Calculated properties

[r²SCAN+SOC] HfZrSn in P4/nmm (remark: doubtful: it includes the strain energy of another functional's geometry): formation energy from the elements = -0.5 eV atom⁻¹
[DFT-PBEsol] Nb2HfCN2 in I4mm: DOS within ~0.2 eV of EF = 0.308 states/eV per atom, Voigt–Reuss–Hill shear modulus = 168.9 GPa, Hill-averaged Young's modulus = 426.0 GPa, elastic stiffness constant C11 = 549.4 GPa, elastic stiffness constant C12 = 279.2 GPa, elastic stiffness constant C13 = 123.2 GPa
[SevenNet-0 (machine-learned potential)] Ni2ZrLaGe2 in P-3m1 (remark: without LO-TO splitting): top zone-centre optical mode = 206 cm⁻¹
[DFT-HSE06] In2CoZr6 in P-62m: mean atomic volume = 21 Å3/atom
[PET-OMat-S (machine-learned potential)] SnCuAgTi in F-43m: mean atomic volume = 17 Å3/atom
[BLYP] Pd2MgSb in Immm: DOS within ~0.4 eV of EF = 0.341 states/eV per atom
[PET-OMat-S (machine-learned potential)] Mg2La3Ag in P4/mmm: Voigt–Reuss–Hill shear modulus = 16.04 GPa, Hill-averaged Young's modulus = 42.02 GPa, elastic stiffness constant C11 = 49.08 GPa, elastic stiffness constant C12 = 33.35 GPa, elastic stiffness constant C13 = 31.67 GPa, elastic stiffness constant C33 = 41.91 GPa
[DFT-HSE06] Zn3PbSe4 in R3m: calculated min. direct gap = 1.915 eV
[DFT-r2SCAN] Si3GeSn2 in I-4m2, (001) biaxial strain, ε∥ = +3%, ε⊥ = 0: calculated min. direct gap = 0.201 eV
[r²SCAN+SOC] Ga5AlAs6 in P31m (remark: doubtful: it includes the strain energy of another functional's geometry): formation energy from the elements = -0.5 eV atom⁻¹
[MVS] CsLiHfF6 in P312: electron effective mass m* = 0.62 mₑ
[DFT-HSE06] CdSb2 in I4_122, under biaxial strain of +0.75% in the (110) plane: calculated Eg = 0.3 eV
[MACE-MPA-0 (machine-learned potential)] Al3B2P3As2 in R3m: compression modulus = 98 GPa
[DFT-PBEsol] Zn3BeS2Se2 in R3m: elastic stiffness constant C13 = 42.98 GPa, elastic stiffness constant C33 = 146.0 GPa, elastic stiffness constant C44 = 30.89 GPa, Poisson's ratio (Voigt–Reuss–Hill average) = 0.294, longitudinal acoustic velocity (polycrystalline average) = 5.170 km s⁻¹, polycrystalline transverse sound velocity = 2.790 km s⁻¹
[SevenNet-0 (machine-learned potential)] PbHgLi2O4 in I-42m (remark: doubtful: it relaxed to a cell whose proportions differ from the given one's by over 8%): formation energy from the elements = -1.1 eV atom⁻¹
[DFT-HSE06] LaGaF6 in R-3, on the lattice of LaRhF6: calculated min. direct gap = 9.086 eV
[DFT-r2SCAN] CuMgBa2 in R3m, with the lattice vectors of Ba2MgPd: phonon contribution to the basal-plane electrical resistivity at 300 K = 47.34 uOhm cm, ρph(300 K) along c = 71.75 uOhm cm, dimensionless electron–phonon coupling λel-ph = 0.438, conduction-electron mean free path at 300 K = 4.284 nm
[DFT-PBEsol] Sc6TeO12 in R-3: mean atomic volume = 11 Å3/atom
[TM] Ca2SrBaP2O in I4mm, -1% strain applied along the [001] axis: E_strain = 0.824 meV atom⁻¹, σ (uniaxial, tension positive) = -0.949 GPa
[DFT-PBEsol] ZnCd2CaS4 in R3m, with the lattice vectors of CaCd2ZnSe4: calculated Eg = 1.1 eV
[LDA (VWN)] PdPt3 in I4/mmm, under biaxial strain of +1.5% in the (001) plane: DOS within ~0.2 eV of EF = 1.819 states/eV per atom, mean carrier speed at the Fermi energy = 2.977 10⁵ m/s
[DFT-r2SCAN] InY3N in Pm-3m: mean atomic volume = 22 Å3/atom
[DFT-r2SCAN] BiK2YSeS3 in Pm: mean distance d_avg of the 6 nearest atoms from the K site = 3.225 Å
[HSE06+D3(BJ)] MgNbVO2F8 in Cm, +1.2% uniaxial strain along [100]: calculated min. direct gap = 4.795 eV, E_strain = 0.321 meV atom⁻¹, σ (uniaxial, tension positive) = 0.567 GPa
[DFT-r2SCAN] GdCa2O3 in P-3m1 (remark: not the ground state; without LO-TO splitting): top zone-centre optical mode = 455 cm⁻¹
[M05-2X] BaAs in P-62m: calculated min. direct gap = 3.302 eV
[rVV10] HRhS2 in Pmn2_1, under biaxial strain of +2% in the (010) plane (remark: without LO-TO splitting): top zone-centre optical mode = 2498 cm⁻¹
[vdW-DF-cx] CaO2 in Pna2_1, under biaxial strain of -2% in the (001) plane: E_strain = 5.402 meV atom⁻¹, average in-plane stress (tensile positive) = -3.326 GPa
[PET-OMAD-S (machine-learned potential)] WC-type MoP: lowest Γ-point phonon frequency excluding acoustic modes (imaginary reported as negative) = 397.0 cm⁻¹
[DFT-PBEsol] PtNi2Pb in I-4m2: lowest Γ-point phonon frequency excluding acoustic modes (imaginary reported as negative) = 120.9 cm⁻¹
[DFT-HSE06] NaRa2O6Br in Fm-3m, -0.5% biaxial strain in the (001) plane: calculated Eg = 2.9 eV
[DFT-HSE06] AlGaIn2P4 in I-4 (remark: doubtful: it includes the strain energy of another functional's geometry): formation energy from the elements = -0.5 eV atom⁻¹